DFT results

[SevenNet-0 (machine-learned potential)] KVHFBr2 in #47 (remark: without LO-TO splitting): highest optical phonon frequency at Γ = 1556 cm-1
[MACE-MPA-0 (machine-learned potential)] Mo3Pt4Co in #35 (remark: without LO-TO splitting): highest optical phonon frequency at Γ = 147 cm-1